Computed values

- ordered YSc1.5Ga0.5N3 (Cm, No. 8): PBE ⟨d⟩ from the Ga site to its 6 NNs 2.309 Å
- Ga2Sb2Se3Te3 (C2/m): PBEsol ⟨d⟩ from the Ga site to its 6 NNs 2.781 Å
- Ga2GeSiO7 (Cm): PBE ⟨d⟩ from the Ga site to its 6 NNs 2.126 Å
- Sc5GaN6 (C2/m): PBE ⟨d⟩ from the Ga site to its 6 NNs 2.225 Å
- H3GaO3 (P21/c): PBE+D3(BJ) ⟨d⟩ from the Ga site to its 6 NNs 2.007 Å